Computed values

BaCaSb (I4/mmm) by the RPA on formation and cohesion (on PBEsol's orbitals) => RPA formation energy -1.08 eV per atom, RPA atomization energy per atom 3.07 eV per atom